Simulation summary

Compound	Symmetry	Theory	Result
MgK2Br6	No. 12	r²SCAN+rVV10	ε″ (interband, 3 eV) 0.06; ε″ (interband, 5 eV) 0.12
Ta2Y2C3	No. 12	r²SCAN	ε″ (interband, 0.5 eV) 13; ε″ (interband, 0.75 eV) 19; ε″ (interband, 1 eV) 23; ε″ (interband, 1.25 eV) 21; ε″ (interband, 1.5 eV) 18; ε″ (interband, 2 eV) 14
V2W2Mo5	P-1	r²SCAN	ε″ (interband, 3 eV) 23; ε″ (interband, 5 eV) 19
PtSrGe	No. 187	r²SCAN	ε″ (interband, 0.5 eV) 20; ε″ (interband, 0.75 eV) 7.5; ε″ (interband, 1 eV) 11; ε″ (interband, 1.25 eV) 5.7; ε″ (interband, 1.5 eV) 16; ε″ (interband, 2 eV) 8.4
ZnPtMgSc	No. 216	r²SCAN	ε″ (interband, 3 eV) 8.5; ε″ (interband, 5 eV) 7.7
NiPrSb2	No. 129	r²SCAN	ε″ (interband, 0.5 eV) 91; ε″ (interband, 0.75 eV) 49; ε″ (interband, 1 eV) 32; ε″ (interband, 1.25 eV) 23; ε″ (interband, 1.5 eV) 14; ε″ (interband, 2 eV) 10
FrKTe4	P4/mmm	r²SCAN+rVV10	ε″ (interband, 3 eV) 0.16; ε″ (interband, 5 eV) 2.5
Pd2Ba3Sb4	No. 12	r²SCAN+rVV10	ε″ (interband, 3 eV) 10; ε″ (interband, 5 eV) 6.8
Zr2IrZn	P21/m	r²SCAN	ε″ (interband, 3 eV) 14; ε″ (interband, 5 eV) 11
Sn3Mg6Ba2	No. 189	r²SCAN	ε″ (interband, 3 eV) 17; ε″ (interband, 5 eV) 3.8
Li2PdH2	I4/mmm	r²SCAN	ε″ (interband, 3 eV) 1.6; ε″ (interband, 5 eV) 4.5
Zn2Au5Ca	No. 71	r²SCAN	ε″ (interband, 3 eV) 5.4; ε″ (interband, 5 eV) 4.8
Sc4GeSiC	No. 63	r²SCAN	ε″ (interband, 3 eV) 11; ε″ (interband, 5 eV) 8.1
AlMo4Nb5	No. 123	r²SCAN	ε″ (interband, 3 eV) 21; ε″ (interband, 5 eV) 18
ZnPtNi2Sc4	No. 166	r²SCAN	ε″ (interband, 0.5 eV) 115; ε″ (interband, 0.75 eV) 52; ε″ (interband, 1 eV) 26; ε″ (interband, 1.25 eV) 14; ε″ (interband, 1.5 eV) 10; ε″ (interband, 2 eV) 9.1
ZnTi2N	No. 63	r²SCAN	ε″ (interband, 3 eV) 13; ε″ (interband, 5 eV) 10